DFT results

clean wz-ZnO(10-10) surface, ordered monolayer of the carboxylic acid C11H5F17O2 (R-COOH → RCOO* + H*, R = 1H,1H,2H,2H-perfluorodecyl, H* on a surface anion), 1.99 molecules/nm², 1 per cell
functional: rev-vdW-DF2
no. of gauche bonds in tails: 0 per cell
avg. no. of bonds to substrate: 2 per molecule
average distance from the adsorbate's O to the surface Zn atoms it is bonded to: 2.01 angstrom

bare (111)-oriented rhodium surface, ordered monolayer of the phosphonic acid C18H39O3P (R-PO(OH)2 → RPO3* + H2, R = octadecyl), 4.6 molecules/nm², 2 per cell
functional: rev-vdW-DF2
no. of gauche bonds in tails: 0 per cell
avg. no. of bonds to substrate: 3 per molecule
average distance from the adsorbate's O to the surface Rh atoms it is bonded to: 2.03 angstrom

pristine RuAl(110), ordered monolayer of the thiol C11H24S (R-SH → RS* + ½ H2, R = undecyl), 3.19 molecules/nm², 2 per cell
functional: rev-vdW-DF2
remark: r2SCAN+rVV10's magnetism here may be an artefact
no. of gauche bonds in tails: 0 per cell
avg. no. of bonds to substrate: 2 per molecule
average distance from the adsorbate's S to the surface Ru atoms it is bonded to: 2.33 angstrom

uncovered (110) surface of GeO2 with the rutile structure, ordered monolayer of the phosphonic acid C8H19O3P (R-PO(OH)2 → RPO3H* + H*, R = octyl, H* on a surface anion), 3.74 molecules/nm², 2 per cell
functional: rev-vdW-DF2
remark: sensitive to the slab's thickness; a proton has passed between the heads, so the equation gives their average form
no. of gauche bonds in tails: 0 per cell
avg. no. of bonds to substrate: 1.5 per molecule
average distance from the adsorbate's O to the surface Ge atoms it is bonded to: 1.96 angstrom

bare (111)-oriented nickel surface, ordered monolayer of the phosphonic acid C12H27O3P (R-PO(OH)2 → RPO3H* + ½ H2, R = dodecyl), 3.21 molecules/nm², 1 per cell
functional: rev-vdW-DF2
no. of gauche bonds in tails: 0 per cell
avg. no. of bonds to substrate: 2 per molecule
average distance from the adsorbate's O to the surface Ni atoms it is bonded to: 1.96 angstrom

bare (0001)-oriented titanium surface, ordered monolayer of the amine C8H19N (R-NH2 → RNH2*, R = octyl), 4.49 molecules/nm², 1 per cell
functional: rev-vdW-DF2
remark: r2SCAN+rVV10's magnetism here may be an artefact; without spin, though the layer may be magnetic
no. of gauche bonds in tails: 0 per cell
avg. no. of bonds to substrate: 1 per molecule
adsorbate–substrate bond distance r(N–Ti): 2.24 angstrom

bare rutile TiO2(110), ordered monolayer of the alcohol C10H5F17O (R-OH → RO* + H*, R = 1H,1H,2H,2H-perfluorodecyl, H* on a surface anion), 3.49 molecules per nm², 2 per cell
functional: rev-vdW-DF2
remark: sensitive to the slab's thickness; protons moved, so the layer isn't quite the equation's product
no. of gauche bonds in tails: 1 per cell
avg. no. of bonds to substrate: 1 per molecule
average distance from the adsorbate's O to the surface Ti atoms it is bonded to: 2.08 angstrom

clean θ-TaN(0001) (Ta-terminated), ordered monolayer of the phosphonic acid C18H39O3P (R-PO(OH)2 → RPO3H* + ½ H2, R = octadecyl), 4.48 molecules/nm², 1 per cell
functional: rev-vdW-DF2
no. of gauche bonds in tails: 0 per cell
avg. no. of bonds to substrate: 3 per molecule
average distance from the adsorbate's O to the surface Ta atoms it is bonded to: 2.24 angstrom